DFT results

1. TaNbPt (space group Fmmm, #69): DFT (LDA) (remark: doubtful: it includes the strain energy of another functional's geometry) enthalpy of formation -0.39 eV per atom
2. CuAgIn4 (space group P4/mmm): r2SCAN-L atomic volume 23.0 A^3/atom
3. MnPtO₃ (space group R3̄, #148): DFT-PBEsol magnetization M 0.00 μ_B/atom
4. CoIr₃Sb₄S₄ (space group R3, #146): DFT-PBEsol enthalpy of formation -0.51 eV per atom
5. YScSb₂O₈ (space group I4̄m2, #119): DFT-HSE06 enthalpy of formation -2.21 eV per atom
6. Cd₄S₃Se (space group I4/mmm, #139), -2% uniaxial strain along [100]: DFT-PBEsol lowest optical phonon frequency at Γ (imaginary shown as negative) 45.67 1/cm
7. Ag₂GeTe₃ (space group Cmc2₁, #36): PBE0 atomic volume 31.5 A^3/atom
8. NaCuF₆ (space group R3̄m, #166), at 1.5 GPa: mBEEF atomic volume 11.7 A^3/atom
9. MgLa4Ga (space group P4/mmm): DFT-PBEsol (remark: without LO-TO splitting) highest optical phonon frequency at Γ 206 1/cm
10. CaZrIr₂Al (space group I4̄m2, #119): PET-OMat-S (machine-learned potential) atomic volume 20.5 A^3/atom
11. Cu₂PS₄ (space group I4̄2m, #121): DFT-r2SCAN enthalpy of formation -0.35 eV per atom
12. CaScCu₂Pb₂ (space group P3̄m1, #164), +1.5% biaxial strain in the (0001) plane, other dimensions held: DFT-PBEsol (remark: without LO-TO splitting) highest optical phonon frequency at Γ 208 1/cm
13. PtZn₂Si (space group P6₃/mmc, #194): DFT-HSE06 lowest optical phonon frequency at Γ (imaginary shown as negative) 55.08 1/cm
14. Sn₄Se₃Te (space group R3̄m, #166), +1.5% biaxial strain in the (0001) plane, other dimensions held: DFT-r2SCAN (remark: without LO-TO splitting) highest optical phonon frequency at Γ 149 1/cm
15. InAl3N2As2 (space group P3m1): AM05 density of electronic states g(E) within roughly 0.2 eV on either side of the Fermi level 0.082 states/eV per atom
16. PbZn₄Te₂Se₃ (space group Cm, #8): HSEsol+SOC theoretical Eg^dir 1.946 eV, harmonic mean of the directional hole effective masses 0.653 m_e
17. HfNb₂Mo₃ (space group Cmmm, #65): DFT-HSE06 enthalpy of formation 0.03 eV per atom
18. Ga₂B₄As₃Sb₃ (space group P3m1, #156): CAM-B3LYP+SOC theoretical VBM–CBM gap 3.45 eV
19. MgSnF6 (space group Fm-3m): TM enthalpy of formation -2.98 eV per atom
20. ZrNbB4 (space group Pmmm), 1 + 1 superlattice: DFT-PBEsol bulk modulus K 275 GPa
21. InGaSbN (space group P4/nmm, #129): DFT-HSE06 bulk modulus K 53 GPa
22. L12 Ni₃Mn (space group Pm3̄m, #221): DFT-PBEsol (remark: without LO-TO splitting) highest optical phonon frequency at Γ 300 1/cm
23. HgPbSe (space group P3m1, #156), on the lattice of HgSnSe: optPBE-vdW theoretical VBM–CBM gap 0.22 eV
24. CdZn₂Se₂Te (space group P3m1, #156): PET-OMat-S (machine-learned potential) lowest optical phonon frequency at Γ (imaginary shown as negative) 34.49 1/cm
25. Ru₂CoAl₄ (space group R3̄m, #166), -2% uniaxial strain along [11-20]: SOGGA atomic volume 13.9 A^3/atom
26. MgCN2 (space group R-3m): QSGW theoretical Eg^dir 7.448 eV
27. LuTaS₄ (space group C2/c, #15): r2SCAN+SOC average electron effective mass 0.47 m_e
28. beta-CuI (space group P3̄m1, #164): HSE06+D3 lowest optical phonon frequency at Γ (imaginary shown as negative) 25.75 1/cm
29. Cd₂SeTe (space group I4̄2d, #122), at 1.5 GPa: MS1 theoretical VBM–CBM gap 0.95 eV
30. A15 V₃Ga (space group Pm3̄n, #223), -3% biaxial strain in the (001) plane: PET-MAD-S 1.6 (machine-learned potential) atomic volume 13.2 A^3/atom
31. AlIn₃P₃Sb (space group Pm, #6): PBE0 theoretical VBM–CBM gap 1.51 eV
32. Cu₄Ni₂Sn₃Sb₃ (space group R32, #155), +2% biaxial strain in the (11-20) plane: DFT-PBEsol density of electronic states g(E) within roughly 0.4 eV on either side of the Fermi level 0.411 states/eV per atom, direction-averaged in-plane stress σip (positive for tension) 2.702 GPa